Simulation summary

formula, symmetry, method, computed Eg [eV]
NaCl-type NpAs, -, HISS, 0.00
calcium zirconium niobium oxide (CaZrNb2O8), "I-4m2, #119", HLE17, 3.48